First-principles data

Within DFT (PBEsol), a neutral chlorine vacancy (4-fold site) in Gd₂NCl₃ in Pbcn (24-site supercell, all Δμ = 0 relative to the elemental phases) is found to have a defect formation enthalpy ΔHf of 3.93 eV.

AgLaCaTe₃ in P2₁/m was studied in HISS+SOC, where its calculated minimum vertical band gap equals 1.425 eV and its hole eff. mass (directional harmonic avg.) equals 0.379 m_0.

Within rMS-RPBEl, GdLaO2 in R-3m is found to have a density of states within about 0.4 eV of the Fermi energy of 0.394 states/eV per atom, a spin polarisation of the electronic states near the Fermi level of -2.93 % and a largest atomic spin magnetic moment of 6.782 μB.

SnInPt₂Ba in P2₁/m was studied in r2SCAN meta-GGA, where its ΔHf equals -0.85 eV atom⁻¹.

Within r2SCAN meta-GGA, a (010)-oriented Bi₆Y₅La surface in C2/m (6.7 Å slab) is found to have a density of states within about 0.2 eV of the Fermi energy of 0.455 states/eV per atom.

a (010)-oriented Mo₂V surface in Cmcm (19.5 Å slab) was studied in HSE06 hybrid DFT (remark: doubtful: it includes the strain energy of another functional's geometry), where its surface energy equals 3.32 J m-2.

The (001) surface of weissbergite (TlSbS2) in P-1 (11.2 Å film) was studied in r2SCAN meta-GGA, where its conduction band minimum below the vacuum level equals 3.61 eV.

HgCr₂Se₄ (mercury chromium selenide) in Fd-3m was studied in r2SCAN meta-GGA, where its lattice parameter a equals 10.83 Å. In experiments on it, a = 10.753 Å (spinel, 298 K).